First-principles data

At the PBEsol (partly with r2SCAN force constants) + T-matrix and Boltzmann transport level, substitutional Cr on the Zn site in wurtzite ZnO [P63mc, No. 186] (defect charge +1, spin moment 3 μB, concentration 1·10²⁰ cm⁻³, neglecting scattering by free electrons and holes) (remark: the same calculation in r2SCAN missed its lab check on dopants that give free carriers; the defect's scattering is probably a little low; leaves out scattering by the defect's spin or reorientation; the longest shear waves are probably too slow; the force constants are rough; sensitive to a small gap between the defect's levels) shows a mean phonon-defect scattering rate (0.5 THz) of 0.11 ns⁻¹ and a mean phonon-defect scattering rate (1 THz) of 2.3 ns⁻¹.